Simulation summary

HSE06 gives Cs$_{6}$TeSO$_{8}$F$_{2}$ [F$\bar{4}$3m, No. 216] (+3% biaxial strain in the (111) plane, other dimensions held) an average nearest-neighbor distance of 2.280 Å, a d$_{min}$(S–first shell) of 1.479 Å and a maximum distance from S to its first-shell neighbors of 1.480 Å.
MS-PBEl predicts that Sc$_{4}$BiSe$_{3}$ [P2/c, No. 13] (remark: doubtful: it includes the strain energy of another functional's geometry) has a total-energy difference E − E(ordered I4/mmm) of -22.16 meV/atom.
HSE06+D3 predicts that WMo2Se4Te2 [P3m1] has a cell volume per atom of 22.2 Å3/atom.
PBEsol gives Fe4Co3Ni [I4/mmm] a net spin moment of 2.09 Bohr magnetons per atom.
r2SCAN predicts that LuNi$_{6}$Se$_{8}$ [Fm$\bar{3}$m, No. 225] has a lowest optical phonon frequency at Γ (imaginary shown as negative) of 50.57 cm^-1.
rev-vdW-DF2 gives As$_{2}$O$_{5}$ (arsenic anhydride) [P6$_{3}$/mmc, No. 194] (remark: doubtful) a directionally averaged hole effective mass (harmonic mean) of 1.880 m_e.
mBJ gives SnGeSeTe [R3m] (-1% biaxial strain in the (10-10) plane) a theoretical VBM–CBM gap of 0.44 eV.
HSE06 gives CaMnO$_{2}$ [P4/mmm, No. 123] (spins parallel) a theoretical VBM–CBM gap of 0.00 eV.
PBEsol gives CrTl [Fd$\bar{3}$m, No. 227] a net spin moment of 0.00 Bohr magnetons per atom.
PBEsol predicts that Ti$_{3}$MoIn$_{2}$ [Cmmm, No. 65] has a θ$_{D}$ from elastic constants of 356.9 K.
PBEsol predicts that CsAgAu2Se2 [P-1] has an energy measured from that of the C2/m ordering with an unlike-pair fraction of 67% of 0.009 meV/atom.
PBEsol predicts that Ba$_{2}$Sc$_{2}$O$_{5}$ [Pbam, No. 55] (at 4 GPa) has a median photon energy hν for optical transitions of 8.062 eV.
r2SCAN gives La$_{6}$In$_{3}$PSe$_{2}$ [C2/m, No. 12] a θ$_{D}$ from elastic constants of 218.0 K.
EAM (force field) predicts that Ag$_{7}$Cu [P4/mmm, No. 123] (+1% biaxial strain in the (110) plane) has an E(ε) − E(0) of 0.820 meV/atom and a direction-averaged in-plane stress σ$_{ip}$ (positive for tension) of 0.781 GPa.
PBEsol gives UNCl (uranium nitride chloride) [P4/nmm, No. 129] (+2% uniaxial strain along [001]) a highest spin magnetic moment among all atomic sites of 1.545 μ_B, an E(ε) − E(0) of 0.535 meV/atom and a uniaxial stress (tension positive) of 0.608 GPa.
HSE06 gives Eu2CN2Cl2 [C2/m] a theoretical VBM–CBM gap of 2.74 eV.
SOGGA11 gives Zr$_{3}$TiC$_{2}$In$_{2}$ [P3m1, No. 156] a cell volume per atom of 18.1 Å3/atom.
rMS-RPBEl predicts that Sr2Ti3O8 [C2/m] has a theoretical E$_{g}$ (direct) of 3.345 eV.
Stillinger-Weber (force field) predicts that Cd3Zn3SSe5 [Cm] (remark: without LO-TO splitting) has a highest Γ-point phonon frequency of 367 cm^-1.
HSE06 predicts that Li$_{2}$HgGeS$_{2}$Se$_{2}$ [Fmm2, No. 42] (+1% biaxial strain in the (001) plane) has a cell volume per atom of 23.1 Å3/atom.
PBEsol predicts that Sc$_{4}$S$_{2}$SeTe$_{3}$ [Imm2, No. 44] has a theoretical VBM–CBM gap of 0.00 eV.
HSE06 predicts that Na$_{2}$CuSnCl$_{6}$ [R3, No. 146] has a D(E) averaged from about 0.2 eV below to about 0.2 eV above E$_{F}$ of 0.161 states/eV per atom.
PBEsol predicts that SrO (strontium monoxide) [P6$_{3}$/mmc, No. 194] (-2% biaxial strain in the (11-20) plane) (remark: doubtful) has an electron band mass of 0.69 m_e. In experiments on unstrained SrO (Fm-3m), the electron mass is 0.77 m_e (polaron, Hall mobility).
GLLB-SC predicts that SrO2 [C2/c] (+1.5% shear strain between [010] and [001]) (remark: doubtful: the differences between the cells may be largely numerical noise or rounding) has an electron band mass of 1.36 m_e.
r2SCAN+D3(BJ) predicts that ReTiS$_{4}$ [R3m, No. 160] has a D(E) averaged from about 0.2 eV below to about 0.2 eV above E$_{F}$ of 0.708 states/eV per atom.
r2SCAN predicts that LuInPbCl$_{6}$ [P312, No. 149] (remark: doubtful) has an electron band mass of 1.29 m_e.
PBEsol gives AlIn [Pmmn, No. 59] a crystal density of 5.274 g cm⁻³ and an average nearest-neighbor distance of 2.834 Å.
HSE06+BSE gives Cs2InH5 [P4/mmm] (+2% uniaxial strain along [110]) a binding energy of the lowest zero-momentum exciton of 0.596 eV.
PBEsol gives AuGaGeSe4 [I-4] a crystal density of 6.420 g cm⁻³, an average nearest-neighbor distance of 2.432 Å, a lattice parameter a of 5.625 Å, a c lattice constant of 10.71 Å and an average distance from the Au site to its 4 nearest neighbors of 2.575 Å.
r2SCAN gives Mg$_{2}$PAs$_{3}$ [Cmc2$_{1}$, No. 36] a crystal density of 3.466 g cm⁻³, an average nearest-neighbor distance of 2.385 Å, a lattice parameter a of 12.43 Å, a lattice parameter b of 7.156 Å, a c lattice constant of 6.558 Å and an average As-site bond length (first coordination sphere) of 2.314 Å.
PBEsol predicts that Au$_{6}$InSb [Pmm2, No. 25] (+3% uniaxial strain along [100]) has a cell volume per atom of 18.5 Å3/atom.
r2SCAN predicts that Cd$_{3}$GeS$_{3}$Te [Amm2, No. 38] (-3% biaxial strain in the (001) plane) has a cell volume per atom of 26.1 Å3/atom.